Simulation summary

crystal & symmetry & system & method & remark & result \\
\hline
RhMoP (010) & Pnma & 7.8 Å thick & PBEsol & - & vacuum work function 4.82 eV \\
ordered Ta$_{0.5}$Nb$_{0.5}$Mo (010) & Cmm2 & 9.2 Å thick & r²SCAN+SOC & - & vacuum work function 4.64 eV \\
LiCN$_4$H$_2$O & P$\bar{1}$ & two-dimensional crystal, 1 layer thick & r²SCAN+D3(BJ) & doubtful & m$_e$* 5.04 m_e \\
Cu$_3$Sr$_2$O$_5$ (100) & Cmmm & 7.8 Å thick & PBEsol & - & vacuum work function 4.31 eV \\
ordered NaBr$_{0.2}$I$_{0.8}$ (100) & I4/mmm & 9.0 Å thick & optPBE-vdW & - & IP 5.79 eV \\
Cu$_2$GeTe$_3$ (copper germanium telluride) & Cm & substitutional magnesium on the copper site (Mg$_{\mathrm{Cu}}$), 1-in-10 replacement & r2SCAN & - & unit cell dimension a 7.366 Å; unit-cell edge length b 12.70 Å; c 4.388 Å; mean dopant–neighbour distance over the 4 closest atoms 2.779 Å; change in average atomic volume 2.426 % \\
Fe$_4$HfGe$_2$ (100) & P4$_2$/mnm & 3.5 Å thick & r²SCAN+rVV10 & - & DOS within ~0.2 eV of E$_F$ 0.778 states/eV per atom; electron spin polarization in an energy window around E$_F$ -12.44 %; largest local spin magnetic moment μ$_{spin}$ 2.994 μB \\
PbSr$_7$O$_8$ & Fm$\bar{3}$m & - & rev-vdW-DF2 & - & ΔE$_f$ -2.77 eV atom⁻¹ \\
SiSn & Pmna & (100) surface, 8.3 Å film, hydrogen-capped & r2SCAN & - & theoretical direct band gap 0.995 eV \\
InAu$_2$Ca (10$\bar{1}$0) & P6$_3$/mmc & 4.1 Å thick & SevenNet-l3i5 (machine-learned potential) & - & E$_{surf}$ 0.80 J/m² \\
InGeTe$_3$ & P2$_1$/m & - & MACE-MPA-0 (machine-learned potential) & doubtful: it relaxed to a cell whose proportions differ from the given one's by over 8%; without LO-TO splitting & highest-frequency Γ mode without LO–TO splitting 178 cm^-1 \\
PdRb$_2$SSe & Imm2 & - & PET-OMAD-S (machine-learned potential) & - & shear modulus (VRH average) 15.76 GPa; modulus of elasticity (Hill average) 40.46 GPa; Poisson's ratio ν$_H$ in the Hill approximation 0.284; v$_L$ (polycrystal) 3.312 km s⁻¹; transverse acoustic velocity v$_T$ in polycrystalline form 1.820 km s⁻¹; Θ$_D$ (elastic) 201.1 K \\
Mo$_3$Zr$_2$Si$_4$ (010) & P2$_1$/c & 10.1 Å thick & PBEsol & - & DOS within ~0.2 eV of E$_F$ 0.600 states/eV per atom \\
Bi$_3$ScO$_6$ (010) & P2$_1$/c & 6.2 Å thick & r2SCAN & - & theoretical E$_{gap}$ 2.60 eV \\
CuRh$_8$ (110) & I4/mmm & 11.3 Å thick & PBEsol & - & E$_{surf}$ 2.75 J/m² \\
NiI3 & R-3 & - & rVV10 & - & electron spin polarization in an energy window around E$_F$ 88.47 %; largest local spin magnetic moment μ$_{spin}$ 0.692 μB \\